[GGA-PBE] α-tin: electronic DOS in a window of about ±0.4 eV centered on the Fermi energy = 0.106 states/eV per atom, shear modulus (VRH average) = 20.54 GPa, Young's modulus (Voigt–Reuss–Hill average) = 51.74 GPa, elastic modulus C11 = 55.15 GPa, elastic modulus C12 = 26.24 GPa, elastic modulus C44 = 25.99 GPa; vs observed: C11 69.1 GPa (α (diamond cubic)), C12 29 GPa (diamond), C44 36.2 GPa (semiconducting form); Sn (I41/amd): shear modulus 20.8 GPa, Young's modulus 55 GPa (polycrystal, rolled)
[HSE06@PBE] SnSiC₂(11-20) (space group P3m1, #156), 8.4 Å slab: EA = 4.29 eV
[HSE] lithium aluminum hydride(110) (space group P-43m, #215), 8.5 Å slab: theoretical E_g (direct) = 5.346 eV
[GGA-PBE] Ga₂AlSb₃(11-20) (space group P3m1, #156), 4.3 Å slab: ionization potential (IP) = 4.89 eV
[GGA-PBEsol] NiAs-type SnCu (space group P63/mmc), (10-10) surface, 14.3 Å film (remark: doubtful): electronic DOS in a window of about ±0.2 eV centered on the Fermi energy = 0.364 states/eV per atom
[DFT-LDA] In₂AlAsSb₂ (space group P3m1, #156) (remark: doubtful): electronic DOS in a window of about ±0.4 eV centered on the Fermi energy = 0.058 states/eV per atom
[GGA-PBE] HfTiSi₂(010) (space group P2₁/m, #11), 5.6 Å slab: E_vac − E_F = 3.95 eV
[GGA-PBEsol] GaAl3As4 (space group Amm2): average volume per atom = 22.9 A^3/atom
[DFT-LDA] MgAg2La (space group Fm-3m): electronic DOS in a window of about ±0.4 eV centered on the Fermi energy = 0.700 states/eV per atom
[GGA-PBE] Zn₄Te₃S (space group P-43m, #215), neutral sulfur interstitial (Sᵢ), 32-atom simulation cell, with respect to the elemental phases (remark: doubtful: it includes the strain energy of another functional's geometry): formation energy E_f = 1.36 eV
[DFT-LDA] titanium monosilicide, thin (001)-oriented layer, ca. 10 Å thick, outermost silicon exchanged for aluminum: net magnetic moment μ = 0.08 μ_B/atom
[r²SCAN] rocksalt yttrium nitride(001), 7.3 Å slab: EA = 2.52 eV
[GGA-PBEsol] VPtSi(110) (space group F-43m, #216), 4.1 Å slab: surface energy per unit area = 1.98 J/m2
[MACE-MPA-0 (machine-learned potential)] Mo₂S₃Se (space group P-6m2, #187), neutral sulfur vacancy (VS) (site 1 of 3), 36-atom simulation cell, with respect to the elemental phases (remark: doubtful: it includes the strain energy of another functional's geometry): formation energy E_f = 2.38 eV
[GGA-PBEsol] CrCdSTe(11-20) (space group P3m1, #156), 7.6 Å slab: EA = 4.44 eV
[GGA-PBE] Zn₅S₂Se₂Te(11-20) (space group R3m, #160), 4.0 Å slab (remark: doubtful: it includes the strain energy of another functional's geometry): surface energy per unit area = 0.29 J/m2
[PET-OMat-S (machine-learned potential)] TiMoSi₂(010) (space group P-6m2, #187), 4.4 Å slab: surface energy per unit area = 1.91 J/m2
[revPBE+D3(BJ)] zinc silicon nitride(11-20) (space group P3m1, #156), 4.6 Å slab: theoretical E_g (direct) = 1.187 eV
[PET-MAD-S 1.6 (machine-learned potential)] SiC (space group R-3m), Ga substituting for Si, 1 in 14: ΔE_sub = 1.24 eV
[vdW-DF-cx] 6H-CdI2 (space group P3m1), Se substituting for I (site 3 of 6), 4.17% Se: theoretical largest E_g near the Fermi energy = 1.900 eV, theoretical HOMO-LUMO energy gap ΔE_HL = 0.000 eV; vs observed: undoped CdI2 (hexagonal): band gap 3.47 eV
[GGA-PBEsol] WC-type vanadium nitride(11-20), 9.5 Å slab: E_vac − E_F = 4.15 eV; vs observed: VN (Fm-3m): work function 3.56 eV
[GGA-PBE] ZnAl₆SiN₈ (space group Pm, #6), neutral zinc-on-nitrogen antisite defect (ZnN) (site 5 of 6), 32-atom simulation cell, with respect to the elemental phases: formation energy E_f = 9.44 eV
[vdW-DF2] hafnium titanate (space group Pmn2₁, #31), neutral hafnium-on-titanium antisite defect (HfTi), 24-atom simulation cell, with respect to the elemental phases: formation energy E_f = -1.16 eV
[GGA-PBE] Hf6SnSiO16 (space group C2/m): Si–neighbour distance averaged over the 6 closest atoms = 1.892 angstrom, Sn–neighbour distance averaged over the 6 closest atoms = 2.064 angstrom